According to TPSS, rhombohedral AgNbP2 (space group R-3m, rhombohedral) (remark: doubtful: it includes the strain energy of another functional's geometry) has a heat of formation of -0.14 eV per atom.

At the DFT (PBE) level, tetragonal ordered Zr0.5Ti0.5N (space group P4/mmm, tetragonal) (remark: doubtful: it includes the strain energy of another functional's geometry) shows a heat of formation of -1.66 eV per atom.

According to PBE+D3(BJ), B4N3As (space group P-6m2) has a heat of formation of 0.23 eV per atom.

At the MACE-MPA-0 (machine-learned potential) level, monoclinic RuCo3Si8 (space group C2/m, monoclinic) shows a heat of formation of -0.42 eV per atom.